{"formula": "ordered Mg₀.₇₅Cd₀.₂₅O", "sg": "Cmmm", "xc": "BEEF-vdW", "elastic Debye temperature [K]": 630.6}
{"formula": "AuAg₂In", "sg": "I4/mmm", "xc": "PET-OMAD-S (machine-learned potential)", "remark": "without LO-TO splitting", "highest zone-center phonon frequency [cm⁻¹]": 153}
{"formula": "Sc₃CoPd₂Ag₃Zn₃", "sg": "Imm2", "xc": "PET-OMat-S (machine-learned potential)", "transverse speed of sound in a polycrystal [km/s]": 1.450, "elastic Debye temperature [K]": 192.1}
{"formula": "LaCu₂BiO₂S₂", "sg": "P4mm", "xc": "PBEsol", "elastic constant C33 [GPa]": 115.2, "elastic constant C44 [GPa]": 34.88, "Poisson's ratio (Hill average)": 0.312, "longitudinal speed of sound in a polycrystal [km/s]": 4.453, "transverse speed of sound in a polycrystal [km/s]": 2.326, "elastic Debye temperature [K]": 307.9}
{"formula": "MgInAlO₄", "sg": "R3m", "xc": "vdW-DF-cx", "bulk modulus [GPa]": 155}
{"formula": "Rh₃Pt₃Au₂Zn₄", "sg": "I4/mmm", "case": "-1.6% uniaxial strain along [001]", "xc": "r2SCAN", "density of states within about 0.4 eV of the Fermi level [states/eV per atom]": 0.631, "energy relative to the unstrained cell [meV/atom]": 0.685, "uniaxial stress, positive in tension [GPa]": -0.884}
{"formula": "Ba₂LaTaSe₆", "sg": "R-3", "xc": "r2SCAN", "lowest optical phonon at the zone centre (negative if imaginary) [cm⁻¹]": 33.89}
{"formula": "ordered LiMg₀.₇₅Zn₀.₂₅As", "sg": "P-43m", "xc": "SCAN", "volume [Å³ per atom]": 19}